Compound, Case, Functional, Remark, Average chain tilt angle with respect to the surface normal [degrees]
pristine (111) facet of Al, "ordered monolayer of the thiol C4H10S (R-SH → RS* + ½ H2, R = butyl), Γ = 4.15 molecules nm⁻², 2/cell", rev-vdW-DF2, this kind of calculation missed its lab check; such tilts were far too large, 42.5
pristine (110) surface of rutile GeO2, "ordered monolayer of the amine C10H6F17N (R-NH2 → RNH2*, R = 1H,1H,2H,2H-perfluorodecyl), Γ = 2.24 molecules nm⁻², 2/cell", rev-vdW-DF2, this kind of calculation missed its lab check; sensitive to the slab's thickness; such tilts were far too large, 56
unpassivated tetragonal W2N(001) slab with the β-Mo2N structure, "ordered monolayer of the carboxylic acid C7H6O2 (R-COOH → RCOO* + ½ H2, R = phenyl), Γ = 3.64 molecules nm⁻², 2/cell", rev-vdW-DF2, "this kind of calculation missed its lab check; such tilts were far too large; a carboxylate has bent over, and binds through its carbon too; a ring has leant over, and binds through its carbons", 27
bare rutile SnO2(110), "ordered monolayer of the phosphonic acid C12H27O3P (R-PO(OH)2 → RPO3H* + H*, R = dodecyl, H* on a surface anion), 4.66 molecules per nm², 2 per cell", rev-vdW-DF2, this kind of calculation missed its lab check; sensitive to the slab's thickness; such tilts were far too large; not every molecule is bonded to the surface, 37
pristine (0001) facet of Co, "ordered monolayer of the thiol C11H22S (R-SH → RS* + ½ H2, R = undec-10-enyl), Γ = 5.44 molecules nm⁻², 2/cell", rev-vdW-DF2, this kind of calculation missed its lab check; such tilts were far too large, 13
"bare CoSi2(111), ending in a Si-Co-Si trilayer", "ordered monolayer of the amine C8H19N (R-NH2 → RNH2*, R = octyl), Γ = 3.28 molecules nm⁻², 2/cell", rev-vdW-DF2, this kind of calculation missed its lab check; such tilts were far too large, 53
"bare tetragonal SrTiO3(001), SrO-ended", "ordered monolayer of the thiol C10H5F17S (R-SH → RS* + H*, R = 1H,1H,2H,2H-perfluorodecyl, H* on a surface anion), Γ = 2.2 molecules nm⁻², 2/cell", rev-vdW-DF2, this kind of calculation missed its lab check; such tilts were far too large, 56
pristine (111) facet of Ni, "ordered monolayer of the sulfonic acid C6H6O3S (R-SO3H → RSO3* + ½ H2, R = phenyl), Γ = 3.85 molecules nm⁻², 2/cell", rev-vdW-DF2, this kind of calculation missed its lab check; such tilts were far too large, 29.5
pristine (111) facet of Rh, "ordered monolayer of the phosphonic acid C7H9O3P (R-PO(OH)2 → RPO3H* + ½ H2, R = benzyl), Γ = 4.6 molecules nm⁻², 2/cell", rev-vdW-DF2, this kind of calculation missed its lab check; such tilts were far too large, 45
bare AlN(10-10), "ordered monolayer of the carboxylic acid C8H8O2 (R-COOH → RCOO* + H*, R = benzyl, H* on a surface anion), 2.59 molecules per nm², 2 per cell", rev-vdW-DF2, this kind of calculation missed its lab check; such tilts were far too large, 85
pristine (111) facet of Pt, "ordered monolayer of the phosphonic acid C6H7O3P (R-PO(OH)2 → RPO3H* + ½ H2, R = phenyl), Γ = 5 molecules nm⁻², 2/cell", rev-vdW-DF2, this kind of calculation missed its lab check; such tilts were far too large; includes a rearrangement of the surface, 8.5
clean monoclinic ZrO2(001), "ordered monolayer of the sulfonic acid C4H10O3S (R-SO3H → RSO3* + H*, R = butyl, H* on a surface anion), Γ = 2.48 molecules nm⁻², 2/cell", rev-vdW-DF2, this kind of calculation missed its lab check; such tilts were far too large; includes a rearrangement of the surface, 61.5
bare RuAl(110), "ordered monolayer of the alkyne C8H6 (R-C≡CH → RCC* + ½ H2, R = phenyl), 3.99 molecules per nm², 2 per cell", rev-vdW-DF2, this kind of calculation missed its lab check; r2SCAN+rVV10's magnetism here may be an artefact; such tilts were far too large, 20
pristine (110) facet of Ta, "ordered monolayer of the thiol C11H25NS (R-SH → RS* + ½ H2, R = 11-aminoundecyl), Γ = 5.21 molecules nm⁻², 2/cell", rev-vdW-DF2, this kind of calculation missed its lab check; such tilts were far too large, 28
pristine (110) surface of rutile TiO2, "ordered monolayer of the carboxylic acid C9H18O2 (R-COOH → RCOO* + H*, R = octyl, H* on a surface anion), Γ = 3.49 molecules nm⁻², 2/cell", rev-vdW-DF2, this kind of calculation missed its lab check; sensitive to the slab's thickness; such tilts were far too large, 51.5
clean TiN(100) surface, "ordered monolayer of the carboxylic acid C12H25NO2 (R-COOH → RCOO* + ½ H2, R = 11-aminoundecyl), Γ = 4.48 molecules nm⁻², 2/cell", rev-vdW-DF2, this kind of calculation missed its lab check; such tilts were far too large, 38
clean GaN(10-10) surface, "ordered monolayer of the sulfonic acid C18H38O3S (R-SO3H → RSO3* + H*, R = octadecyl, H* on a surface anion), Γ = 4.06 molecules nm⁻², 2/cell", rev-vdW-DF2, this kind of calculation missed its lab check; such tilts were far too large, 45.5